LaPdP (P-6m2)
functional: DFT-r2SCAN
calculated bandgap energy: 0.00 eV